Computed values

DFT-HSE06 gives a substitutional mercury impurity at the indium site (Hg_In) in L12 Ag3In (1 in 8) a substitutional energy of 0.14 eV.

BEEF-vdW predicts that a substitutional arsenic impurity at the sulfur site (As_S) (site 2 of 3) in Hf3Sn2S3Se7 (P3m1, trigonal) (1 in 9) (remark: doubtful: it includes the strain energy of another functional's geometry) has a substitutional energy of 2.66 eV.

LAK gives Bi substituting for Zr (4-fold site) in Zr3TiO8 (Fmm2) (1 in 6) (remark: doubtful: it includes the strain energy of another functional's geometry) a substitutional energy of 8.71 eV.

optB88-vdW gives a substitutional antimony impurity at the lead site (Sb_Pb) (site 2 of 3) in Pb4SSe3 (Imm2, orthorhombic) (1 in 16) (remark: doubtful: it includes the strain energy of another functional's geometry) a substitutional energy of 1.32 eV.

DFT-PBEsol gives a substitutional calcium impurity at the magnesium site (Ca_Mg) in Mg2AuAg intermetallic (P4/mmm, tetragonal) (1 in 16) a substitutional energy of 0.16 eV.

MACE-MPA-0 (machine-learned potential) predicts that a substitutional gold impurity at the silver site (Au_Ag) (4-fold site) in CaAg5F8 (calcium silver fluoride) (I-4, tetragonal) (1 in 10) has a substitutional energy of 1.01 eV.

MACE-MPA-0 (machine-learned potential) predicts that a substitutional germanium impurity at the nitrogen site (Ge_N) (site 5 of 6) in BaN6 (barium nitride) (P2_1/m, monoclinic) (1 in 48) has a substitutional energy of 2.73 eV.

DFT-HSE06 predicts that a substitutional indium impurity at the zinc site (In_Zn) (site 3 of 3) in MgZn3Se3Te (R3m, rhombohedral) (1 in 12) (remark: doubtful: it includes the strain energy of another functional's geometry) has a substitutional energy of 1.80 eV.

rVV10 predicts that Na substituting for Bi in rhombohedral Bi2Se3 (R-3m) (1 in 14) has a substitutional energy of 0.22 eV.

DFT-r2SCAN gives a substitutional gold impurity at the palladium site (Au_Pd) in LaRhPdGa2 intermetallic (I-4m2, tetragonal) (1 in 5) a substitutional energy of 0.65 eV.

DFT-HSE06 gives a substitutional zirconium impurity at the calcium site (Zr_Ca) (12-fold site) in Ca3Zn2Ga9 intermetallic (C2/m, monoclinic) (1 in 6) a substitutional energy of 0.60 eV.

DFT-HSE06 predicts that a substitutional cadmium impurity at the nickel site (Cd_Ni) in HfNi2Si2 (hafnium nickel silicide) (I4/mmm, tetragonal) (1 in 10) has a substitutional energy of 2.87 eV.

DFT-HSE06 gives a substitutional tin impurity at the copper site (Sn_Cu) (site 1 of 2) in Cu3PSe4 (Pmn2_1, orthorhombic) (1 in 12) a substitutional energy of 1.75 eV.

DFT-PBEsol gives a substitutional nickel impurity at the palladium site (Ni_Pd) in PdAu7 intermetallic (Fm-3m, cubic) (1 in 4) a substitutional energy of 0.77 eV.

PET-OMat-S+D3(BJ) (machine-learned potential) gives Si substituting for Ga (next to 1 As and 3 Sb) in InGa3As3Sb (P3m1) (1 in 12) a substitutional energy of 0.73 eV.

MACE-MPA-0 (machine-learned potential) predicts that a substitutional hydrogen impurity at the oxygen site (H_O) (site 5 of 5) in Y2Si2O7 (P2_1/m, monoclinic) (1 in 28) has a substitutional energy of 4.75 eV.